First-principles data

splitting of chemisorbed TaBr₄ into adsorbed TaBr₃ and a bromine adatom on Si-terminated TaSi₂(101̄2)
functional: RPBE//rev-vdW-DF2
remark: this method puts whole depositions too far uphill; the surface itself rearranges
reaction energy (each species adsorbed separately): -0.58 eV

Ti(NH₂)Cl₄(ads) → TiCl₄(ads) + NH₂(ads) on mixed-terminated (N/Ti) TiN(100)
functional: RPBE//rev-vdW-DF2
activation barrier from the adsorbed reactant: 1.12 eV